Calculated properties

With PET-OMat-S (machine-learned potential), we obtain for orthorhombic Cu1 Hf4 Li1 (Cmmm) (remark: without LO-TO splitting) an ω$_{max}$(Γ) of 409 cm^-1.
Calculations on monoclinic Cd1 K2 S3 Se1 Sn1 (Cm) with HSE06 (remark: without LO-TO splitting) yield an ω$_{max}$(Γ) of 349 cm^-1.